| Compound | System | Functional | Remark | Impurity segregation energy at the most favourable site with respect to a substitutional lattice site in bulk CuAl₂ (negative = exothermic) [eV] |
|---|---|---|---|---|
| Zr substituting for Al at the (112)[1-10] symmetric tilt grain boundary in θ-CuAl2 | one solute atom per 0.83 nm² | PBEsol | not checked against measurements | -0.39 |